| formula | case | functional | remark | O 1s binding energy shift in the initial-state approximation, relative to the O mean in the pristine film [eV] | O 1s BE shift (initial state only, same atom, defective minus pristine) [eV] |
|---|---|---|---|---|---|
| low-density non-crystalline InGaZnO4 (mass density 4.75 g/cm³) | O atom (bonded to 2 In and 1 Zn; 3.13 Å from the defect) at an O vacancy holding one H (charge -1; as H on metal; the missing O was bonded to 2 In and 1 Zn; nearest metals In at 1.4 Å, In at 2.4 Å, Zn at 2.6 Å, Ga at 3.1 Å and In at 3.7 Å) | r2SCAN meta-GGA | not checked against measurements; a learned potential made the glass; metals trap two of the electrons, and in HSE06 such forms are almost never as stable as charge +1; without the cell's charged background, about 0.2 eV higher per unit of positive charge; with the core hole its sign may differ | -0.73 | -0.36 |